DFT results

r²SCAN on r²SCAN+rVV10 geometries gives the reaction P-O + CH3OH → P-OCH3 + H-O of one molecule with one P-O bond in borophosphosilicate glass with three B and two P to 14 Si (modelled as Si28B6P4O75) (at one 1.59 Å bond picked as typical, with the attacked P bonded to 4 O, and the leaving O to 1 P and 1 Si at an angle of 129° to the bond) (remark: not checked against measurements; the glass is a bond-switching model) an energy of the pre-reaction complex relative to the gas-phase molecule and the bare glass of 0.43 eV.
PBEsol on HSE06 geometries predicts that N-site F next to N-site F in hexagonal gallium(III) nitride (charge +1, spin 1/2, about C1 symmetry, nucleus: Ga with 4 N at 1.94 to 1.95 Å, 3.2 Å from the atom with the most spin) (remark: this charge is never the stable one; the isotropic part lacks core polarization) has a ⁶⁹Ga isotropic hyperfine coupling of 72.5 MHz and a ⁶⁹Ga anisotropic hyperfine parameter b (A∥ = a + 2b) of 4.46 MHz.
ωB97M-V/C-PCM//B3LYP-D4 gives the aqueous cleavage of the Si-N bond of Si(NH2)2F-NHSiH3 (a cluster model of silicon nitride) by H2PO4⁻ (3 further explicit waters, etchant at 1 mol/L, associative path) (remark: this method missed its lab check; the change with temperature is unreliable; probably overstates the barrier, as another protonated group would leave first; rough, as its top isn't a saddle; B3LYP-D4 and ωB97M-V disagree, so the saddle may be misplaced; ωB97M-V's Si-N barriers are far below those from measured etch rates) a log₁₀(k_TST/s⁻¹) per bond (80 °C, [etchant] = 1 M) of 3.1 and a log₁₀(k_TST/s⁻¹) per bond (160 °C, [etchant] = 1 M) of 5.1.
r²SCAN+rVV10 predicts that a lone Zn adatom at a square-microfaceted A step on Co(0001) (remark: this method missed its lab check on metal adatoms) has an adsorption energy at the step foot, relative to the free atom (negative = bound) of -2.149 eV.
ωB97M-V//ωB97X-D3(BJ) predicts that the reaction of Pt(CH3O)Cl(CO)2 with CH3OH to form Pt(CH3O)2(CO)2 and HCl in the gas phase (remark: this method missed its lab check on activation energies; a lower saddle may exist) has an enthalpy of the singlet transition state for step 1 of 2 relative to the separated reactants at 298 K of 51.1 kJ/mol.
rev-vdW-DF2 predicts that the band of the symmetric W-F stretch of F bonded to W (one mode per cell) at the reacting site after the step WF6 → WF5* + F* on Ru(0001), with a quarter layer of O in hcp hollows (2×2) (1.0 nm² cell) (remark: not checked against measurements; the product may have lower forms) has an IIR per cell (E ⊥ surface) of 130 km/mol.
RPBE gives a 2-atom Pd cluster on TiN(111), with a full layer of F in the places of the next N (lowest form found, unreacted with the surface) (remark: the same calculation in r2SCAN+rVV10 missed its lab check; rests on an intact structure that is metastable against reacting with the surface; an idealized termination) a per-atom atomization energy of the supported cluster, to free atoms and the bare surface of 0.54 eV.
RPBE//rev-vdW-DF2 gives CH3CH(CH3)NCCH3(ads) → CH3CH(CH3)NCCH2(ads) + H(ads) on NiSi(010) (Ni/Si termination, b < a < c) a forward activation barrier from the adsorbed reactant of 1.11 eV.
RPBE on rescaled r²SCAN geometries predicts that a suspended (101)-oriented film, 1.27 nm in thickness, of Os2Al3 (I4/mmm, No. 139) (21 atomic layers, symmetric Al termination, as-cut d12 = 0.59 Å to the subsurface Al layer, T = 300 K, I ∥ [1-1-1]) (remark: not checked against measurements; functionals differ widely on its moments) has a ballistic conductance per width G/W at -0.2 eV relative to the Fermi level of 4.53 G₀/nm, a ballistic conductance per width G/W at -0.1 eV relative to the Fermi level of 4.71 G₀/nm, a ballistic conductance per width G/W at +0.1 eV relative to the Fermi level of 3.76 G₀/nm and a ballistic conductance per width G/W at +0.2 eV relative to the Fermi level of 3.24 G₀/nm.
RPBE on rescaled rev-vdW-DF2 geometries predicts that N in-diffusion at Sc-terminated ScSi(010) (axes labelled so that c < a < b, coverage 1.7 nm⁻² N, lowest-energy site on the surface to lowest-energy site ≤ 2.15 Å below it) (remark: not checked against measurements; run without spin, though it may be magnetic) has an overall energy barrier without zero-point correction of 1.69 eV.
PBE0-D3(BJ)//ωB97X-D3(BJ) gives gaseous MoCl4(thf)2 (name: tetrachlorobis(tetrahydrofuran)molybdenum) (remark: not checked against measurements) a vertical ionization energy of 7.42 eV, a first adiabatic ionization energy of 7.29 eV, a vertical electron affinity of 2.26 eV, an adiabatic electron affinity Eea of 2.70 eV and an E(neutral) − E(anion) at the anion's equilibrium geometry of 2.96 eV.
DFT-HSE06 predicts that Ga-site Ti next to O-site C in beta-gallia (charge 0, spin 1/2, on the Ga site with 6 O at a mean 2.00 Å and the O site with 3 Ga at a mean 1.87 Å, about Cs symmetry, nucleus: C with 2 Ga at 1.89 Å and 1 Ti at 1.91 Å, part of the defect and with the most spin) (remark: this charge is never the stable one) has a principal ¹³C hyperfine coupling constant of smallest magnitude of 4.40 MHz, an A(¹³C) principal value (second largest in magnitude) of 7.91 MHz, a principal ¹³C hyperfine coupling constant of largest magnitude of 179 MHz and a core contribution to A_iso(¹³C) of -67.7 MHz.